r²SCAN+rVV10 + transition-state theory with a kT/h prefactor predicts that a Si dangling bond (backed by two O and one Ge) near the interface of SiO2 on Ge(001) (1.1 Å into the amorphous SiO2 from interface 2, total charge 0, reaction: Si• + H2O → Si-OH + H) (remark: one path at one site in one model; the released atom ends up bonded, not free; more than one step, with one saddle converged; not checked against measurements) has a log10 of the zero-point-corrected reverse rate per second (at 125 °C) of 3.4 and a log10 of the zero-point-corrected reverse rate per second (at 400 °C) of 7.5. PBE0-D3(BJ) on r²SCAN+rVV10 geometries gives the reaction Hf-N + H2O → Hf-OH + H-N of one molecule with one Hf-N bond in amorphous Hf2Si2O5N2 network (a 2.08 Å bond chosen as representative, with 5 O and 2 N on the attacked Hf and 1 Si and 2 Hf on the leaving N, whose other bonds make 106° and 122° with it) (remark: barely checked against measurements; a learned potential made the glass; other bonds change too; probably about 0.2 eV too low, to judge by coupled cluster on molecules; the search is unsure in glasses with a metal; includes the molecule's move from another atom, where it may react more easily; the attacked bond doesn't fully break) an activation barrier (from the molecule's lowest state beside the bond) of 1.71 eV. PBEsol on r²SCAN geometries gives a Ru-on-W substitution (RuW) in W2C (tungsten semicarbide) in P-31m, trigonal (chemical-potential range limited by precipitation of the pure elements or by vacancies forming spontaneously, without other compounds as competing phases) (remark: not checked against measurements) a solution energy (W-rich, Ru from bulk Ru) of 0.66 eV and a solution energy (C-rich, Ru from bulk Ru) of 0.55 eV. harmonic transition-state theory on optB88-vdW//rev-vdW-DF2 gives SiIN(C(CH3)(NCH3))(CH3)* → Me-amd* + SiI* on the Co/Si-terminated CoSi(100) surface (Me-amd: N,N'-dimethylacetamidinate) (remark: the same calculation in rev-vdW-DF2 missed its lab check on barriers; close to its periodic image, so may depend on the cell's size) a log10 of the backward rate constant in s⁻¹ (300 °C, per site at unit coverages) of 6.7. LAK on r²SCAN geometries gives an In atom (bonded to 6 O at 2.09 to 2.52 Å) in amorphous indium gallium zinc oxide with an atomic ratio of In:Ga:Zn = 2:1:2 (defect-free quenched configuration #4) (remark: such values missed their lab check, which had only other elements; a learned potential made the glass) a quadrupole coupling C_Q of ¹¹⁵In of 333 MHz. r²SCAN+rVV10 predicts that the reaction O-H* + Ru(EtCp)2 → O-Ru(EtCp)* + EtCpH (Ru(EtCp)2 = bis(ethylcyclopentadienyl)ruthenium) at a full inhibitor layer of dichlorodimethylsilane (bound by SiMe2Cl2 + H* → SiC2H6Cl* + HCl; 2.8 per nm²) on OH-terminated amorphous SiO2 (4.1 OH nm⁻²) (surface cell area 1.45 nm²) (remark: not checked against measurements; one patch of a glass that a learned potential made; the slab has a lower form) has a transition-state energy (relative to the separated reactants) of 1.64 eV, an activation barrier (from the adsorbed state) of 2.26 eV, a reaction energy (from the separated reactants to the adsorbed products) of 1.30 eV and a reaction energy (from the separated reactants to the separated products) of 2.16 eV. r²SCAN+rVV10 with HSE06 band edges predicts that a H-on-Sb substitution (HSb) in AlSb (aluminium antimonide) has a highest stable charge of 2 e and a lowest stable charge of -2 e. RPBE//r²SCAN+rVV10 gives the clean p(2×2)-reconstructed Si(100) surface with asymmetric (buckled) dimers after uptake of 0.8 HCl/nm² (1.18 nm² supercell) (remark: r2SCAN+rVV10 missed its lab check on level shifts) a shift of the vacuum level from the unmodified surface (against the potential deep in the slab) of 0.09 eV. HSE06 on r²SCAN geometries predicts that an O atom (bonded to 3 Ga; 3.43 Å from the defect) at an O vacancy (charge +2; the missing O was bonded to 3 Ga; nearest metals Ga at 2.4 Å, Ga at 2.4 Å, Ga at 3.0 Å, Ga at 3.2 Å and Ga at 3.5 Å) in amorphous form of Ga2O3 (remark: such values missed their lab check; a learned potential made the glass; includes a lasting rearrangement of the glass) has a quadrupole coupling C_Q of ¹⁷O of 6.17 MHz. HSE predicts that a H interstitial defect (H_i) in 2H-molybdenum(IV) sulfide (2H polytype, at the measured lattice, charge +1, C3v symmetry, local vibrational mode: the 2nd highest of 2, a bend or wag of H across its bond to S, 2-fold degenerate) has a harmonic wavenumber of 562 cm-1. CCSD(T)//ωB97X-D3(BJ) predicts that the ligand redistribution InCl3(g) + AlH3(g) → InHCl2(g) + AlH2Cl(g) (remark: not checked against measurements) has a reaction enthalpy at 298 K of -72.6 kJ/mol. r²SCAN gives an O atom (bonded to 2 In and 2 Zn; 2.98 Å from the defect) at an O vacancy holding one H (charge +1; as H on metal; the missing O was bonded to 4 In; nearest metals In at 2.0 Å, In at 2.2 Å, In at 2.8 Å, In at 3.0 Å and In at 3.6 Å) in amorphous In-Zn-O with In:Zn = 5:1 (remark: not checked against measurements; a learned potential made the glass; without the cell's charged background, about 0.2 eV higher per unit of positive charge; with the core hole its sign may differ) an initial-state O 1s binding-energy shift (relative to its element's mean in the defect-free film) of 0.30 eV and an initial-state O 1s binding-energy shift (relative to the same atom without the defect) of 0.24 eV.